Computed values

We ran HSE06 ΔSCF on r2SCAN+rVV10 geometries on a surface Zr atom (bonded to 6 O, and to N of the adsorbate; 1.2 Å below the adsorbate-free surface's top heavy atom) beside the adsorbed product of the step (O)2Zr(NMe2)2* + H2O → (O)2Zr(NMe2)(OH)* + HNMe2 (earlier: Zr(NMe2)4 binds at O-H and loses NMe2 as HNMe2, then the grafted group loses NMe2 as HNMe2 to another O-H) on ZrO2(-111) (monoclinic, hydroxylated, bridging OH at 4.5 nm⁻²) (0.75 nm⁻² coverage) (remark: its lab check passed, but had no case like this; the product may have lower forms; less sure for a transition metal in a compound) and found that its ΔBE(Zr 3d5/2) vs. the substrate peak is 0.00 eV.